Simulation summary

Task: estimate the DFT-r2SCAN result for TaPd3Au4 [C2/m].
Answer: ⟨V_Bader⟩(Ta) 13.2 Å^3, ⟨V_Bader⟩(Pd) 15.6 Å^3 and ⟨V_Bader⟩(Au) 17.6 Å^3

Q: What does DFT-r2SCAN give for monoclinic ordered Na1.5Li0.5HfO3 [C2/m]?
A: The ⟨V_Bader⟩(Na) is 7.9 Å^3, the ⟨V_Bader⟩(Li) is 3.3 Å^3, the ⟨V_Bader⟩(Hf) is 9.9 Å^3 and the ⟨V_Bader⟩(O) is 15.6 Å^3.

Task: estimate the r²SCAN+rVV10 result for Cs3Na2CuAs2 [P63/mmc].
Answer: ⟨V_Bader⟩(Cs) 39.9 Å^3, ⟨V_Bader⟩(Na) 13.3 Å^3, ⟨V_Bader⟩(Cu) 24.1 Å^3 and ⟨V_Bader⟩(As) 49.6 Å^3

Task: estimate the DFT-r2SCAN result for cubic Laves phase LaMg2.
Answer: ⟨V_Bader⟩(La) 31.8 Å^3 and ⟨V_Bader⟩(Mg) 26.6 Å^3

Q: What does DFT-r2SCAN give for monoclinic Sc6TeSe5 [C2/m]?
A: The ⟨V_Bader⟩(Sc) is 11.8 Å^3, the ⟨V_Bader⟩(Te) is 35.9 Å^3 and the ⟨V_Bader⟩(Se) is 29.6 Å^3.

Task: estimate the r²SCAN+rVV10 result for C10H13ClN2O4 [P21].
Answer: ⟨V_Bader⟩(C) 9.2 Å^3, ⟨V_Bader⟩(H) 5.3 Å^3, ⟨V_Bader⟩(O) 16.4 Å^3, ⟨V_Bader⟩(N) 9.7 Å^3 and ⟨V_Bader⟩(Cl) 34.1 Å^3

Q: What does r²SCAN+rVV10 give for orthorhombic Sc4MgSb5 [Immm]?
A: The ⟨V_Bader⟩(Sc) is 12.2 Å^3, the ⟨V_Bader⟩(Mg) is 6.9 Å^3 and the ⟨V_Bader⟩(Sb) is 39.6 Å^3.

Task: estimate the r²SCAN+rVV10 result for rhombohedral Bi6US12 [R-3].
Answer: ⟨V_Bader⟩(Bi) 22.1 Å^3, ⟨V_Bader⟩(U) 17.6 Å^3 and ⟨V_Bader⟩(S) 28.3 Å^3

Task: estimate the r²SCAN+rVV10 result for monoclinic C19H18O [C2].
Answer: ⟨V_Bader⟩(C) 10.6 Å^3, ⟨V_Bader⟩(H) 6.1 Å^3 and ⟨V_Bader⟩(O) 17.0 Å^3

Q: What does DFT-r2SCAN give for VPd6Cu [P4/mmm]?
A: The ⟨V_Bader⟩(V) is 9.8 Å^3, the ⟨V_Bader⟩(Pd) is 15.5 Å^3 and the ⟨V_Bader⟩(Cu) is 11.5 Å^3.

Q: What does DFT-r2SCAN give for tetragonal ScHf2Zn3 [P4/mmm]?
A: The ⟨V_Bader⟩(Sc) is 12.0 Å^3, the ⟨V_Bader⟩(Hf) is 17.0 Å^3 and the ⟨V_Bader⟩(Zn) is 20.4 Å^3.

Q: What does DFT-r2SCAN give for monoclinic K4CdPd3O8 [C2/m]?
A: The ⟨V_Bader⟩(K) is 17.4 Å^3, the ⟨V_Bader⟩(Cd) is 15.7 Å^3, the ⟨V_Bader⟩(Pd) is 13.4 Å^3 and the ⟨V_Bader⟩(O) is 12.3 Å^3.

Task: estimate the DFT-r2SCAN result for orthorhombic Co3Ni7 [Amm2].
Answer: ⟨V_Bader⟩(Co) 10.4 Å^3 and ⟨V_Bader⟩(Ni) 10.7 Å^3

Q: What does r²SCAN+U give for CaCu2O3 [Cmmm]?
A: The ⟨V_Bader⟩(Ca) is 11.4 Å^3, the ⟨V_Bader⟩(Cu) is 11.2 Å^3 and the ⟨V_Bader⟩(O) is 12.5 Å^3.

Q: What does DFT-r2SCAN give for monoclinic Sr8Ir2In [C2/m]?
A: The ⟨V_Bader⟩(Sr) is 26.9 Å^3, the ⟨V_Bader⟩(Ir) is 56.1 Å^3 and the ⟨V_Bader⟩(In) is 72.4 Å^3.

Task: estimate the r²SCAN+rVV10 result for triclinic C24H26N4S2 [P-1].
Answer: ⟨V_Bader⟩(C) 9.3 Å^3, ⟨V_Bader⟩(H) 6.6 Å^3, ⟨V_Bader⟩(N) 15.7 Å^3 and ⟨V_Bader⟩(S) 24.4 Å^3